We ran r2SCAN on an interstitial H atom in 2H-WS₂ (2H polytype, at the measured lattice, charge -1) (remark: such values missed their lab check, which had only other elements) and found that its ΔE_B(S 2p) w.r.t. perfect bulk (initial-state approx., 1 atom, 1.5 Å from defect center) is -0.14 eV, its initial-state S 2p core-level shift (CLS) in binding energy vs. pristine bulk, mean over 2 atoms 2.4 Å from the defect centre is -0.33 eV, its initial-state S 2p core-level shift (CLS) in binding energy vs. pristine bulk, mean over 2 atoms 2.6 Å from the defect centre is -0.18 eV, its ΔE_B(S 2p) w.r.t. perfect bulk (initial-state approx., 1 atom, 3.0 Å from defect center) is -0.18 eV, its initial-state W 4f core-level shift (CLS) in binding energy vs. pristine bulk, mean over 2 atoms 3.1 Å from the defect centre is -0.47 eV and its ΔE_B(W 4f) w.r.t. perfect bulk (initial-state approx., 1 atom, 3.5 Å from defect center) is -0.35 eV.